First-principles data

## Mg2Rh5SnB2 in P4/mbm
DFT-r2SCAN results
cell volume per atom: 13.4 Å3/atom

## tetragonal SrMgIn₂Ga in I4̄m2, No. 119
DFT-r2SCAN results
perceptual lightness L*: 83
CIELAB red-green coordinate a*: -1
b*: 4
C* value in CIELAB color space: 4

## tetragonal Zr₂CoZn in P4/mmm, No. 123
DFT-r2SCAN results
perceptual lightness L*: 77
CIELAB red-green coordinate a*: 0.00
b*: 5
C* value in CIELAB color space: 5

## tetragonal La₂MgPd₄Al₃ in P4̄m2, No. 115
DFT-r2SCAN results
La 5d orbital occupancy per atom: 2.1
normalized first moment of the occupied La 5d projected density of states about EF: -2.28 eV
La 4f orbital occupancy per atom: 0.1
normalized first moment of the occupied La 4f projected density of states about EF: -1.94 eV
Pd 4d orbital occupancy per atom: 9.4
normalized first moment of the occupied Pd 4d projected density of states about EF: -3.57 eV